Relaxed structures from a DFT study of an N vacancy near the interface of pseudomorphic Al0.25Ga0.75N on GaN(0001)

They can include metastable forms and reference structures, such as a clean host or a free molecule. Learned potentials proposed many of the starting structures, and made any amorphous part.

A reaction's end (Al20Ga140H2N159, charge +1), relaxed in r2SCAN under constraints:
321
Lattice="12.7344 0 0 0 11.0283 0 0 0 25.7721" pbc="T T T"
N 3.178 1.837 0.67
N 6.36 1.838 0.716
N 9.545 1.836 0.667
N 12.729 1.837 0.715
N 1.584 4.592 0.716
N 4.77 4.593 0.717
N 7.95 4.592 0.715
N 11.138 4.593 0.714
N 6.359 7.349 0.671
N 12.73 7.35 0.669
N 3.178 7.351 0.717
N 9.545 7.351 0.714
N 1.588 10.105 0.717
N 4.767 10.106 0.717
N 7.954 10.106 0.714
N 11.136 10.105 0.713
Ga 1.592 0.919 1.337
Ga 4.763 0.92 1.339
Ga 7.957 0.92 1.335
Ga 11.131 0.919 1.333
Ga 3.177 3.668 1.339
Ga 9.543 3.668 1.334
Ga 12.728 3.674 1.348
Ga 1.58 6.434 1.339
Ga 4.773 6.433 1.342
Ga 7.947 6.434 1.336
Ga 11.142 6.435 1.336
Ga 6.361 9.182 1.337
Ga 9.544 9.188 1.346
Ga 12.729 9.181 1.337
Ga 6.359 3.674 1.35
Ga 3.178 9.186 1.352
N 1.587 0.916 3.296
N 4.762 0.917 3.299
N 7.95 0.916 3.292
N 11.131 0.914 3.29
N 3.173 3.67 3.298
N 6.353 3.673 3.305
N 9.538 3.67 3.29
N 12.724 3.672 3.302
N 1.581 6.429 3.298
N 4.765 6.428 3.303
N 7.946 6.431 3.294
N 11.137 6.433 3.294
N 3.175 9.182 3.308
N 6.357 9.184 3.296
N 9.541 9.186 3.299
N 12.726 9.181 3.296
Ga 3.174 1.837 3.937
Ga 6.358 1.833 3.926
Ga 9.54 1.833 3.924
Ga 12.724 1.83 3.92
Ga 1.582 4.591 3.928
Ga 4.76 4.59 3.937
Ga 7.948 4.592 3.924
Ga 11.129 4.593 3.92
Ga 3.171 7.344 3.937
Ga 6.356 7.348 3.931
Ga 9.541 7.348 3.924
Ga 12.728 7.346 3.936
Ga 1.582 10.105 3.926
Ga 4.767 10.105 3.928
Ga 7.949 10.106 3.924
Ga 11.134 10.104 3.923
N 3.171 1.841 5.9
N 6.356 1.832 5.885
N 9.538 1.831 5.88
N 12.722 1.825 5.877
N 1.574 4.586 5.888
N 4.752 4.587 5.903
N 7.942 4.591 5.882
N 11.123 4.593 5.876
N 3.164 7.339 5.904
N 6.353 7.346 5.89
N 9.538 7.347 5.882
N 12.729 7.342 5.899
N 1.581 10.103 5.886
N 4.764 10.104 5.889
N 7.948 10.104 5.883
N 11.133 10.099 5.882
Ga 1.579 0.912 6.512
Ga 4.766 0.915 6.514
Ga 7.948 0.913 6.513
Ga 11.128 0.91 6.506
Ga 3.153 3.678 6.541
Ga 6.354 3.669 6.514
Ga 9.534 3.67 6.505
Ga 12.711 3.665 6.497
Ga 1.577 6.409 6.541
Ga 4.763 6.427 6.522
Ga 7.948 6.428 6.513
Ga 11.128 6.428 6.51
Ga 3.171 9.184 6.515
Ga 6.358 9.186 6.514
Ga 9.539 9.184 6.512
Ga 12.724 9.185 6.514
N 12.678 3.645 8.443
N 1.584 0.911 8.474
N 4.766 0.916 8.477
N 7.947 0.913 8.472
N 11.122 0.904 8.463
N 3.134 3.684 8.525
N 6.35 3.671 8.477
N 9.525 3.669 8.462
N 1.573 6.389 8.525
N 4.763 6.427 8.489
N 7.948 6.43 8.473
N 11.129 6.432 8.471
N 3.172 9.183 8.48
N 6.36 9.184 8.474
N 9.539 9.184 8.474
N 12.726 9.186 8.477
Ga 3.173 1.832 9.091
Ga 6.362 1.832 9.104
Ga 9.539 1.834 9.096
Ga 12.712 1.813 9.086
Ga 4.758 4.587 9.097
Ga 7.948 4.594 9.099
Ga 11.108 4.592 9.085
Ga 3.167 7.342 9.097
Ga 6.361 7.349 9.104
Ga 9.539 7.349 9.106
Ga 12.72 7.347 9.09
Ga 1.582 10.106 9.105
Ga 4.772 10.103 9.094
Ga 7.951 10.106 9.105
Ga 11.128 10.104 9.099
Ga 1.488 4.537 9.216
N 12.731 1.823 11.045
N 11.132 4.608 11.043
N 3.201 1.802 11.06
N 6.379 1.838 11.069
N 9.549 1.844 11.053
N 4.831 4.592 11.065
N 7.989 4.606 11.059
N 6.373 7.35 11.063
N 3.206 7.398 11.065
N 9.553 7.356 11.066
N 12.707 7.388 11.057
N 1.591 10.119 11.071
N 4.802 10.108 11.057
N 7.959 10.111 11.066
N 11.128 10.127 11.06
Ga 0.052 3.709 11.547
H 2.197 4.943 11.539
Ga 1.58 0.927 11.712
Ga 4.823 0.883 11.716
Ga 7.974 0.916 11.707
Ga 11.133 0.937 11.702
Ga 6.443 3.673 11.7
Ga 9.569 3.673 11.702
Ga 4.799 6.446 11.719
Ga 7.968 6.438 11.708
Ga 11.131 6.43 11.71
Ga 6.385 9.182 11.711
Ga 9.549 9.193 11.698
Ga 3.21 9.25 11.702
Ga 12.704 9.25 11.712
Ga 3.489 3.491 11.821
Ga 1.577 6.79 11.819
H 2.788 5.284 11.991
N 0.041 3.701 13.552
N 6.386 3.68 13.645
N 3.192 9.202 13.646
N 9.558 9.198 13.644
N 1.634 0.942 13.665
N 4.759 0.937 13.67
N 8.001 0.941 13.666
N 11.123 0.952 13.659
N 3.219 3.618 13.701
N 9.569 3.646 13.659
N 1.556 6.492 13.699
N 4.811 6.454 13.674
N 7.935 6.454 13.666
N 11.179 6.462 13.663
N 0.001 9.168 13.667
N 6.375 9.156 13.668
Al 3.194 1.808 14.309
Ga 6.385 1.841 14.297
Al 9.561 1.846 14.273
Ga 0.012 1.864 14.258
Ga 1.596 4.598 14.278
Ga 4.816 4.608 14.322
Ga 7.983 4.601 14.293
Ga 11.171 4.598 14.257
Ga 3.213 7.377 14.322
Al 6.382 7.358 14.282
Ga 9.553 7.36 14.29
Al 12.708 7.377 14.306
Ga 1.594 10.117 14.297
Ga 4.792 10.11 14.302
Ga 7.968 10.115 14.292
Ga 11.141 10.128 14.293
N 3.193 1.836 16.183
N 9.558 1.844 16.162
N 0.01 1.889 16.218
N 6.375 1.878 16.245
N 1.574 4.585 16.222
N 7.94 4.582 16.242
N 11.191 4.581 16.218
N 0.002 7.362 16.181
N 6.374 7.356 16.169
N 9.557 7.393 16.241
N 1.628 10.097 16.244
N 4.752 10.095 16.248
N 7.996 10.096 16.243
N 11.117 10.101 16.242
N 4.819 4.583 16.256
N 3.193 7.396 16.256
Ga 11.146 0.935 16.845
Al 0.009 3.683 16.84
Ga 9.566 3.674 16.845
Al 9.557 9.196 16.849
Ga 1.597 0.929 16.855
Ga 4.782 0.924 16.865
Ga 7.976 0.927 16.855
Ga 3.192 3.672 16.857
Al 6.383 3.678 16.857
Ga 1.59 6.443 16.856
Ga 4.794 6.445 16.868
Ga 7.961 6.441 16.856
Ga 11.15 6.436 16.853
Ga 0.002 9.195 16.862
Al 3.189 9.201 16.859
Ga 6.377 9.187 16.859
N 0.007 3.681 18.727
N 6.374 3.679 18.741
N 3.187 9.195 18.742
N 9.556 9.194 18.736
N 1.626 0.943 18.804
N 4.748 0.941 18.812
N 7.998 0.942 18.805
N 11.117 0.944 18.798
N 3.188 3.642 18.804
N 9.559 3.643 18.798
N 1.563 6.455 18.804
N 4.813 6.456 18.813
N 7.93 6.456 18.806
N 11.179 6.453 18.803
N 0.003 9.157 18.809
N 6.372 9.155 18.808
Al 3.187 1.841 19.415
Ga 6.374 1.847 19.42
Al 9.557 1.843 19.41
Ga 0.003 1.851 19.415
Ga 1.59 4.595 19.418
Ga 4.787 4.594 19.419
Ga 7.961 4.595 19.416
Ga 11.154 4.594 19.415
Al 0.002 7.355 19.413
Ga 3.186 7.363 19.42
Al 6.373 7.356 19.419
Ga 9.555 7.363 19.416
Ga 1.6 10.111 19.42
Ga 4.774 10.108 19.422
Ga 7.97 10.109 19.417
Ga 11.139 10.112 19.415
N 3.184 1.84 21.3
N 9.553 1.84 21.297
N 0.001 7.354 21.298
N 6.369 7.354 21.303
N 0.001 1.879 21.368
N 6.369 1.877 21.372
N 1.56 4.578 21.369
N 4.809 4.577 21.371
N 7.928 4.577 21.369
N 11.178 4.577 21.367
N 3.184 7.392 21.372
N 9.553 7.392 21.369
N 1.625 10.093 21.372
N 4.744 10.091 21.373
N 7.993 10.092 21.37
N 11.11 10.093 21.368
Ga 1.599 0.925 21.978
Ga 4.769 0.924 21.979
Ga 7.968 0.925 21.977
Ga 11.137 0.925 21.976
Al 0.001 3.678 21.978
Ga 3.184 3.67 21.979
Al 6.369 3.678 21.978
Ga 9.552 3.67 21.976
Ga 1.585 6.439 21.978
Ga 4.783 6.438 21.979
Ga 7.954 6.438 21.978
Ga 11.15 6.438 21.976
Ga 0 9.184 21.977
Al 3.184 9.192 21.98
Ga 6.368 9.184 21.98
Al 9.552 9.192 21.977
N 1.624 0.939 23.932
N 4.738 0.939 23.932
N 7.991 0.939 23.931
N 11.106 0.939 23.93
N 3.181 3.636 23.932
N 9.548 3.636 23.93
N 6.364 3.676 23.869
N 12.732 3.676 23.868
N 1.555 6.453 23.932
N 4.807 6.453 23.933
N 7.921 6.453 23.932
N 11.175 6.453 23.93
N 6.364 9.15 23.933
N 12.732 9.149 23.931
N 3.181 9.19 23.87
N 9.548 9.19 23.867
Al 3.181 1.838 24.544
Ga 6.364 1.842 24.535
Al 9.548 1.838 24.542
Ga 12.732 1.842 24.534
Ga 1.585 4.593 24.535
Ga 4.776 4.593 24.536
Ga 7.952 4.592 24.534
Ga 11.144 4.593 24.534
Ga 3.181 7.356 24.537
Al 6.364 7.351 24.545
Ga 9.548 7.356 24.534
Al 12.732 7.352 24.543
Ga 1.593 10.106 24.536
Ga 4.768 10.107 24.536
Ga 7.96 10.107 24.534
Ga 11.136 10.106 24.533

A reaction's end (Al20Ga140H2N159, charge +1), relaxed in r2SCAN:
321
Lattice="12.7344 0 0 0 11.0283 0 0 0 25.7721" pbc="T T T"
N 3.178 1.836 0.669
N 6.36 1.837 0.714
N 9.543 1.834 0.665
N 12.728 1.836 0.714
N 1.583 4.591 0.716
N 4.769 4.592 0.716
N 7.948 4.592 0.712
N 11.137 4.591 0.713
N 6.36 7.35 0.67
N 12.729 7.349 0.668
N 3.178 7.351 0.716
N 9.543 7.351 0.712
N 1.588 10.104 0.714
N 4.767 10.105 0.716
N 7.954 10.105 0.714
N 11.135 10.103 0.712
Ga 1.592 0.917 1.331
Ga 4.764 0.919 1.336
Ga 7.956 0.918 1.334
Ga 11.128 0.916 1.329
Ga 3.177 3.667 1.335
Ga 6.359 3.673 1.346
Ga 9.54 3.666 1.329
Ga 12.726 3.672 1.344
Ga 1.58 6.433 1.335
Ga 4.774 6.433 1.337
Ga 7.947 6.433 1.334
Ga 11.14 6.435 1.33
Ga 3.177 9.187 1.349
Ga 6.36 9.182 1.336
Ga 9.543 9.187 1.345
Ga 12.728 9.181 1.334
N 1.587 0.911 3.289
N 4.762 0.915 3.295
N 7.947 0.914 3.292
N 11.125 0.909 3.286
N 3.172 3.668 3.296
N 6.353 3.671 3.301
N 9.533 3.666 3.285
N 12.721 3.668 3.301
N 1.58 6.429 3.297
N 4.767 6.429 3.297
N 7.946 6.43 3.292
N 11.134 6.434 3.288
N 3.175 9.184 3.305
N 6.356 9.183 3.295
N 9.539 9.184 3.299
N 12.726 9.182 3.293
Ga 3.173 1.831 3.927
Ga 6.356 1.832 3.926
Ga 9.538 1.831 3.922
Ga 12.722 1.819 3.906
Ga 1.58 4.589 3.919
Ga 4.763 4.591 3.926
Ga 7.945 4.591 3.921
Ga 11.12 4.594 3.905
Ga 3.174 7.346 3.927
Ga 6.357 7.348 3.93
Ga 9.539 7.346 3.923
Ga 12.723 7.347 3.927
Ga 1.581 10.102 3.926
Ga 4.767 10.105 3.928
Ga 7.947 10.105 3.925
Ga 11.132 10.1 3.923
N 3.169 1.833 5.89
N 6.351 1.831 5.886
N 9.535 1.828 5.879
N 12.717 1.806 5.86
N 1.569 4.583 5.889
N 4.757 4.59 5.891
N 7.937 4.59 5.881
N 11.106 4.596 5.859
N 3.171 7.344 5.893
N 6.354 7.348 5.889
N 9.538 7.344 5.883
N 12.724 7.343 5.89
N 1.58 10.1 5.888
N 4.763 10.106 5.89
N 7.947 10.102 5.885
N 11.131 10.092 5.883
Ga 12.682 3.646 6.441
Ga 1.578 0.909 6.511
Ga 4.762 0.915 6.521
Ga 7.943 0.911 6.515
Ga 11.121 0.9 6.504
Ga 3.17 3.668 6.504
Ga 6.351 3.669 6.515
Ga 9.525 3.666 6.503
Ga 1.579 6.427 6.506
Ga 4.766 6.429 6.52
Ga 7.947 6.427 6.515
Ga 11.128 6.426 6.51
Ga 3.173 9.186 6.519
Ga 6.356 9.187 6.518
Ga 9.536 9.18 6.515
Ga 12.723 9.181 6.52
N 12.641 3.62 8.38
N 1.581 0.915 8.476
N 4.753 0.926 8.485
N 7.939 0.912 8.473
N 11.115 0.89 8.463
N 3.15 3.683 8.495
N 6.343 3.673 8.476
N 9.516 3.662 8.461
N 1.584 6.401 8.499
N 4.769 6.432 8.481
N 7.95 6.429 8.475
N 11.139 6.425 8.474
N 3.173 9.183 8.481
N 6.355 9.191 8.477
N 9.537 9.177 8.476
N 12.732 9.171 8.485
Ga 1.489 4.534 8.928
Ga 3.164 1.843 9.117
Ga 6.355 1.836 9.111
Ga 9.532 1.826 9.099
Ga 12.701 1.803 9.078
Ga 4.764 4.601 9.111
Ga 7.939 4.593 9.103
Ga 11.099 4.583 9.076
Ga 3.185 7.348 9.114
Ga 9.543 7.342 9.11
Ga 12.731 7.334 9.116
Ga 6.365 7.355 9.11
Ga 1.585 10.104 9.113
Ga 4.768 10.113 9.109
Ga 7.95 10.105 9.11
Ga 11.131 10.087 9.105
H 1.005 4.227 10.554
N 12.705 1.783 11.043
N 11.097 4.597 11.041
N 6.37 1.848 11.072
N 9.547 1.829 11.057
N 3.16 1.911 11.082
N 4.836 4.622 11.068
N 7.971 4.607 11.061
N 0.055 7.303 11.08
N 9.572 7.343 11.068
N 3.239 7.41 11.07
N 6.389 7.371 11.065
N 1.599 10.124 11.074
N 4.789 10.15 11.069
N 7.965 10.112 11.068
N 11.151 10.078 11.065
Ga 12.597 3.589 11.648
Ga 1.587 0.934 11.718
Ga 4.781 0.946 11.719
Ga 7.958 0.916 11.711
Ga 11.115 0.88 11.707
Ga 6.41 3.682 11.707
Ga 9.528 3.663 11.707
H 2.29 5.01 11.655
Ga 7.973 6.441 11.711
Ga 11.158 6.426 11.716
Ga 4.813 6.46 11.722
Ga 0.013 9.188 11.716
Ga 3.21 9.243 11.709
Ga 6.376 9.205 11.713
Ga 9.55 9.179 11.702
Ga 3.353 3.687 11.819
Ga 1.689 6.587 11.82
N 0.04 3.698 13.57
N 9.56 9.196 13.646
N 1.635 0.947 13.67
N 4.754 0.949 13.674
N 7.998 0.944 13.668
N 11.122 0.945 13.662
N 3.224 3.639 13.732
N 9.569 3.645 13.663
N 6.387 3.685 13.652
N 1.578 6.493 13.734
N 4.821 6.462 13.678
N 7.941 6.457 13.669
N 11.19 6.458 13.668
N 0.009 9.162 13.67
N 3.198 9.207 13.653
N 6.376 9.164 13.67
Ga 0.014 1.847 14.278
Al 3.198 1.83 14.306
Ga 6.381 1.847 14.299
Al 9.559 1.843 14.276
Ga 1.617 4.613 14.292
Ga 4.818 4.616 14.329
Ga 7.979 4.604 14.297
Ga 11.161 4.605 14.277
Ga 3.221 7.382 14.33
Al 6.386 7.364 14.283
Ga 9.561 7.359 14.293
Al 12.732 7.372 14.304
Ga 1.601 10.117 14.299
Ga 4.792 10.122 14.3
Ga 7.97 10.116 14.294
Ga 11.149 10.116 14.294
N 3.193 1.84 16.186
N 9.56 1.844 16.165
N 0.009 1.888 16.228
N 6.377 1.881 16.248
N 1.569 4.584 16.238
N 7.942 4.583 16.246
N 11.191 4.58 16.227
N 0.005 7.363 16.185
N 6.379 7.36 16.172
N 9.562 7.393 16.244
N 1.63 10.099 16.248
N 4.755 10.1 16.25
N 8 10.098 16.245
N 11.121 10.1 16.243
N 4.823 4.589 16.267
N 3.2 7.4 16.267
Ga 11.145 0.932 16.85
Ga 1.602 0.93 16.859
Ga 4.782 0.928 16.866
Ga 7.976 0.928 16.856
Al 0.011 3.683 16.851
Ga 3.194 3.675 16.86
Al 6.383 3.681 16.86
Ga 9.565 3.673 16.851
Ga 1.594 6.446 16.859
Ga 4.799 6.449 16.873
Ga 7.964 6.444 16.858
Ga 11.155 6.44 16.857
Ga 0.006 9.194 16.863
Al 3.193 9.204 16.862
Ga 6.378 9.19 16.859
Al 9.56 9.196 16.85
N 0.007 3.681 18.736
N 6.376 3.68 18.745
N 3.189 9.198 18.746
N 9.557 9.194 18.738
N 1.628 0.944 18.808
N 4.75 0.943 18.814
N 7.999 0.943 18.807
N 11.117 0.944 18.802
N 3.189 3.644 18.809
N 9.56 3.643 18.803
N 1.565 6.456 18.809
N 4.816 6.458 18.819
N 7.932 6.457 18.809
N 11.181 6.454 18.807
N 0.005 9.158 18.812
N 6.373 9.157 18.81
Al 3.188 1.843 19.416
Ga 6.375 1.849 19.421
Al 9.557 1.843 19.412
Ga 0.004 1.85 19.418
Ga 1.592 4.596 19.419
Ga 4.788 4.596 19.421
Ga 7.962 4.596 19.418
Ga 11.155 4.595 19.418
Al 0.005 7.356 19.415
Ga 3.189 7.365 19.421
Al 6.375 7.358 19.421
Ga 9.557 7.363 19.417
Ga 1.602 10.112 19.422
Ga 4.777 10.111 19.422
Ga 7.971 10.11 19.417
Ga 11.141 10.112 19.417
N 3.185 1.84 21.302
N 9.553 1.841 21.299
N 0.002 7.354 21.301
N 6.37 7.355 21.305
N 0.002 1.879 21.371
N 6.37 1.878 21.373
N 1.56 4.578 21.372
N 4.81 4.578 21.373
N 7.929 4.578 21.371
N 11.178 4.578 21.371
N 3.185 7.393 21.374
N 9.553 7.392 21.371
N 1.626 10.094 21.374
N 4.745 10.092 21.375
N 7.994 10.093 21.371
N 11.111 10.093 21.37
Ga 1.6 0.926 21.978
Ga 4.77 0.925 21.978
Ga 7.968 0.925 21.976
Ga 11.137 0.925 21.977
Al 0.001 3.678 21.979
Ga 3.185 3.67 21.978
Al 6.369 3.678 21.978
Ga 9.553 3.67 21.977
Ga 1.586 6.439 21.978
Ga 4.784 6.439 21.978
Ga 7.955 6.439 21.978
Ga 11.151 6.439 21.977
Ga 0.001 9.185 21.976
Al 3.185 9.192 21.98
Ga 6.37 9.185 21.979
Al 9.552 9.192 21.977
N 1.624 0.939 23.933
N 4.738 0.939 23.933
N 7.991 0.939 23.931
N 11.105 0.938 23.931
N 3.181 3.636 23.933
N 9.548 3.635 23.931
N 6.364 3.676 23.869
N 12.732 3.676 23.869
N 1.555 6.453 23.933
N 4.808 6.453 23.933
N 7.922 6.453 23.932
N 11.175 6.453 23.931
N 6.365 9.15 23.933
N 12.732 9.149 23.931
N 3.182 9.19 23.87
N 9.548 9.19 23.867
Al 3.181 1.838 24.542
Ga 6.364 1.842 24.533
Al 9.547 1.837 24.54
Ga 12.731 1.841 24.533
Ga 1.585 4.592 24.534
Ga 4.776 4.593 24.534
Ga 7.952 4.593 24.532
Ga 11.143 4.592 24.532
Ga 3.181 7.356 24.535
Al 6.364 7.352 24.543
Ga 9.548 7.356 24.532
Al 12.732 7.352 24.541
Ga 1.593 10.106 24.533
Ga 4.769 10.107 24.534
Ga 7.96 10.107 24.533
Ga 11.136 10.105 24.531

A reaction's end (Al20Ga140H2N159, charge +1), relaxed in r2SCAN:
321
Lattice="12.7344 0 0 0 11.0283 0 0 0 25.7721" pbc="T T T"
N 3.184 1.84 0.67
N 6.367 1.84 0.711
N 9.548 1.838 0.666
N 12.732 1.841 0.715
N 1.589 4.596 0.718
N 4.776 4.595 0.715
N 7.956 4.597 0.71
N 11.143 4.595 0.715
N 0 7.354 0.669
N 3.182 7.356 0.715
N 6.368 7.355 0.666
N 9.548 7.357 0.711
N 1.592 10.108 0.711
N 4.774 10.109 0.712
N 7.959 10.11 0.713
N 11.139 10.108 0.712
Ga 1.596 0.921 1.327
Ga 4.772 0.922 1.329
Ga 7.963 0.922 1.334
Ga 11.133 0.922 1.329
Ga 3.183 3.671 1.332
Ga 6.369 3.676 1.339
Ga 9.546 3.67 1.327
Ga 12.732 3.677 1.344
Ga 1.585 6.438 1.333
Ga 4.782 6.44 1.327
Ga 7.953 6.438 1.332
Ga 11.144 6.44 1.326
Ga 3.183 9.194 1.342
Ga 6.367 9.186 1.333
Ga 9.548 9.192 1.345
Ga 12.733 9.188 1.331
N 1.592 0.917 3.285
N 4.777 0.919 3.288
N 7.959 0.921 3.293
N 11.134 0.919 3.288
N 3.184 3.675 3.298
N 6.371 3.675 3.293
N 9.544 3.673 3.285
N 12.731 3.677 3.306
N 1.589 6.438 3.299
N 4.78 6.441 3.284
N 7.956 6.436 3.291
N 11.139 6.441 3.284
N 3.183 9.196 3.297
N 6.367 9.191 3.293
N 9.548 9.193 3.3
N 12.732 9.194 3.29
Ga 3.185 1.828 3.91
Ga 6.367 1.839 3.923
Ga 9.548 1.839 3.926
Ga 12.731 1.827 3.906
Ga 1.591 4.598 3.916
Ga 4.786 4.604 3.903
Ga 7.958 4.598 3.922
Ga 11.127 4.604 3.902
Ga 3.191 7.359 3.91
Ga 6.369 7.357 3.927
Ga 9.546 7.356 3.923
Ga 12.725 7.36 3.914
Ga 1.59 10.11 3.925
Ga 4.778 10.111 3.924
Ga 7.957 10.112 3.926
Ga 11.139 10.111 3.924
N 3.187 1.821 5.868
N 6.366 1.841 5.885
N 9.549 1.841 5.886
N 12.729 1.82 5.865
N 1.591 4.596 5.909
N 4.797 4.609 5.859
N 7.958 4.6 5.882
N 11.117 4.609 5.858
N 3.194 7.364 5.872
N 6.369 7.357 5.886
N 9.547 7.357 5.883
N 12.721 7.364 5.874
N 1.59 10.111 5.888
N 4.777 10.11 5.886
N 7.957 10.113 5.886
N 11.139 10.109 5.885
Ga 3.233 3.657 6.434
Ga 12.681 3.656 6.432
Ga 1.59 0.92 6.515
Ga 4.782 0.914 6.516
Ga 7.957 0.92 6.519
Ga 11.133 0.913 6.516
Ga 6.374 3.678 6.515
Ga 9.54 3.678 6.515
Ga 4.78 6.44 6.512
Ga 7.958 6.437 6.518
Ga 11.134 6.44 6.512
Ga 1.591 6.479 6.453
Ga 3.186 9.199 6.521
Ga 6.369 9.193 6.52
Ga 9.546 9.193 6.52
Ga 12.729 9.199 6.522
N 3.231 3.673 8.401
N 12.681 3.671 8.4
N 1.591 6.455 8.448
N 1.59 0.933 8.481
N 4.776 0.919 8.479
N 7.957 0.922 8.477
N 11.138 0.917 8.478
N 6.367 3.678 8.479
N 9.547 3.678 8.476
N 4.774 6.439 8.472
N 7.958 6.436 8.476
N 11.141 6.438 8.472
N 0.002 9.187 8.482
N 3.179 9.188 8.484
N 6.365 9.195 8.478
N 9.55 9.194 8.48
Ga 1.589 4.586 8.629
Ga 3.199 1.84 9.107
Ga 6.369 1.838 9.116
Ga 9.545 1.839 9.113
Ga 12.715 1.837 9.107
Ga 4.785 4.608 9.102
Ga 7.958 4.601 9.112
Ga 11.127 4.607 9.101
Ga 3.191 7.351 9.126
Ga 6.369 7.359 9.111
Ga 9.546 7.357 9.114
Ga 12.725 7.352 9.123
Ga 1.589 10.114 9.118
Ga 4.775 10.108 9.119
Ga 7.957 10.113 9.116
Ga 11.143 10.106 9.119
H 1.583 3.077 9.99
H 1.59 3.703 10.442
N 6.364 1.836 11.073
N 9.552 1.838 11.068
N 3.189 1.881 11.083
N 12.725 1.873 11.086
N 4.768 4.606 11.065
N 7.96 4.601 11.07
N 11.144 4.605 11.064
N 0.027 7.317 11.072
N 3.159 7.319 11.077
N 6.364 7.356 11.065
N 9.553 7.352 11.07
N 1.589 10.125 11.074
N 4.763 10.109 11.075
N 7.956 10.112 11.072
N 11.158 10.105 11.075
Ga 1.593 0.932 11.725
Ga 4.776 0.918 11.724
Ga 7.959 0.918 11.717
Ga 11.136 0.913 11.723
Ga 6.375 3.673 11.706
Ga 9.54 3.67 11.717
Ga 1.594 6.291 11.727
Ga 4.776 6.448 11.719
Ga 7.957 6.441 11.716
Ga 11.145 6.447 11.719
Ga 0.016 9.171 11.718
Ga 3.167 9.175 11.707
Ga 6.364 9.193 11.715
Ga 9.551 9.193 11.704
Ga 3.248 3.695 11.812
Ga 12.659 3.685 11.801
N 6.365 3.678 13.649
N 3.181 9.186 13.649
N 9.55 9.191 13.647
N 1.622 0.939 13.679
N 4.743 0.936 13.678
N 7.989 0.94 13.673
N 11.112 0.935 13.677
N 3.191 3.641 13.727
N 9.552 3.642 13.672
N 12.728 3.675 13.703
N 1.561 6.442 13.693
N 4.807 6.452 13.674
N 7.927 6.452 13.671
N 11.172 6.451 13.674
N 0.001 9.15 13.673
N 6.367 9.156 13.671
Al 3.185 1.823 14.304
Ga 6.368 1.838 14.299
Al 9.55 1.838 14.285
Ga 12.733 1.82 14.319
Ga 1.592 4.604 14.333
Ga 4.795 4.609 14.322
Ga 7.958 4.598 14.296
Ga 11.123 4.608 14.322
Al 0 7.35 14.286
Ga 3.183 7.352 14.299
Al 6.369 7.356 14.282
Ga 9.548 7.356 14.296
Ga 1.592 10.103 14.298
Ga 4.774 10.105 14.296
Ga 7.959 10.111 14.294
Ga 11.142 10.104 14.296
N 3.183 1.835 16.186
N 9.551 1.839 16.174
N 6.366 1.875 16.25
N 7.927 4.577 16.247
N -0.001 7.351 16.176
N 6.367 7.352 16.172
N 9.55 7.388 16.247
N 1.622 10.091 16.249
N 4.744 10.09 16.247
N 7.989 10.092 16.246
N 11.111 10.09 16.247
N -0.001 1.871 16.261
N 1.56 4.575 16.271
N 4.809 4.58 16.262
N 11.17 4.579 16.262
N 3.184 7.387 16.251
Ga 1.598 0.918 16.868
Ga 4.772 0.919 16.863
Ga 7.965 0.922 16.858
Ga 11.132 0.919 16.863
Ga 3.186 3.666 16.87
Al 6.37 3.675 16.86
Ga 9.546 3.667 16.864
Al 12.731 3.674 16.865
Ga 1.585 6.44 16.866
Ga 4.782 6.442 16.865
Ga 7.952 6.438 16.858
Ga 11.147 6.442 16.865
Al 3.183 9.19 16.854
Ga 6.367 9.183 16.857
Al 9.549 9.191 16.852
Ga 12.733 9.182 16.859
N 6.367 3.676 18.745
N 12.732 3.675 18.75
N 3.183 9.191 18.742
N 9.55 9.19 18.74
N 1.624 0.937 18.817
N 4.743 0.937 18.813
N 7.991 0.938 18.81
N 11.108 0.937 18.813
N 3.184 3.638 18.818
N 9.549 3.638 18.814
N 1.558 6.453 18.816
N 4.808 6.454 18.815
N 7.925 6.452 18.81
N 11.174 6.453 18.815
N -0.001 9.152 18.811
N 6.366 9.152 18.809
Al 3.184 1.837 19.421
Ga 6.367 1.844 19.42
Al 9.549 1.838 19.418
Ga 12.732 1.843 19.422
Ga 1.585 4.592 19.422
Ga 4.782 4.593 19.422
Ga 7.952 4.593 19.421
Ga 11.146 4.593 19.422
Al -0.001 7.353 19.42
Ga 3.183 7.36 19.421
Al 6.367 7.353 19.417
Ga 9.549 7.36 19.419
Ga 1.597 10.104 19.421
Ga 4.769 10.105 19.419
Ga 7.964 10.106 19.417
Ga 11.135 10.105 19.419
N 3.183 1.838 21.306
N 9.55 1.838 21.304
N -0.001 7.353 21.306
N 6.367 7.353 21.303
N -0.001 1.876 21.376
N 6.367 1.876 21.374
N 1.558 4.577 21.376
N 4.808 4.577 21.375
N 7.925 4.577 21.374
N 11.174 4.577 21.376
N 3.183 7.391 21.375
N 9.55 7.391 21.373
N 1.624 10.09 21.375
N 4.742 10.09 21.373
N 7.991 10.091 21.371
N 11.108 10.09 21.373
Ga 1.597 0.923 21.978
Ga 4.768 0.923 21.977
Ga 7.965 0.923 21.976
Ga 11.135 0.923 21.977
Ga 3.183 3.669 21.978
Al 6.366 3.676 21.978
Ga 9.55 3.669 21.977
Al 12.733 3.677 21.979
Ga 1.584 6.437 21.978
Ga 4.782 6.438 21.978
Ga 7.952 6.438 21.976
Ga 11.148 6.438 21.978
Al 3.183 9.191 21.978
Ga 6.367 9.184 21.976
Al 9.549 9.191 21.977
Ga 12.733 9.183 21.977
N 1.625 0.94 23.934
N 4.739 0.94 23.933
N 7.993 0.939 23.931
N 11.107 0.939 23.933
N 3.182 3.637 23.934
N 9.55 3.636 23.933
N -0.001 3.677 23.871
N 6.366 3.677 23.869
N 1.556 6.454 23.934
N 4.809 6.454 23.934
N 7.923 6.454 23.931
N 11.176 6.454 23.934
N 3.183 9.191 23.87
N 6.367 9.151 23.931
N 9.549 9.191 23.868
N 12.733 9.151 23.933
Al 3.183 1.839 24.541
Ga 6.367 1.842 24.53
Al 9.549 1.838 24.539
Ga 12.733 1.843 24.532
Ga 1.587 4.594 24.533
Ga 4.778 4.594 24.532
Ga 7.954 4.595 24.529
Ga 11.145 4.594 24.532
Al -0.001 7.353 24.541
Ga 3.182 7.358 24.532
Al 6.367 7.354 24.54
Ga 9.549 7.358 24.53
Ga 1.594 10.107 24.53
Ga 4.771 10.107 24.531
Ga 7.962 10.108 24.532
Ga 11.137 10.107 24.531
